Crystal, Symmetry, Case, Functional, Remark, Result
CaCu2O2, I41/amd, -, PBEsol, without LO-TO splitting, highest-frequency Γ mode without LO–TO splitting 631 1/cm
TiNiCo2, P4/mmm, pressure: 2.5 GPa, AM05, -, DOS near E_F (about ±0.2 eV) 0.966 states/eV per atom; mean magnitude of the group velocity on the Fermi surface 2.331 10⁵ m/s; spin polarization near the Fermi level -48.05 %; highest spin magnetic moment among all atomic sites 0.872 μB
SnTeSe, P-3m1, -, rev-vdW-DF2, -, cell length a 4.056 Å; lattice parameter c 23.57 Å; theoretical density 6.434 g/cm3; average nearest-neighbor distance 2.898 Å
ZrCu2Sn, P63/mmc, -3.6% equibiaxial strain in (0001), PET-OMat-S (machine-learned potential), -, strain-induced change in total energy 33.41 meV per atom; mean in-plane stress (negative in compression) -8.694 GPa
C2H6IP, Pbca, -, PET-OMAD-S+D3(BJ) (machine-learned potential), -, formation enthalpy -0.21 eV/atom
Hf4InGe, Cmmm, -, GAM, -, formation enthalpy -0.21 eV/atom
Mn3CoSn4, P4/mmm, -, MS0, -, magnetic moment 1.55 μ_B/atom
Ba3CaO4, Cmmm, -, HSE06, -, electron effective mass 0.52 m_e